* SrSn2Se3 (space group P-3m1): r2SCAN average electron effective mass 0.19 m₀
* VPt3S4Se4 (space group Pm), 2D sheet, 2 layers: r2SCAN (remark: doubtful) E_vac − E_VBM 5.63 eV
* Ti6CuZn (space group P4/mmm), neutral Ti on the Cu site (Ti_{Cu}), 32-atom cell: HISS density of states N(E) averaged over approximately EF ± 0.4 eV 0.803 states/eV per atom
* SrMgAgSn2 (100) surface (space group I-4m2), 11.5 Å film: HSE06 density of states N(E) averaged over approximately EF ± 0.2 eV 0.261 states/eV per atom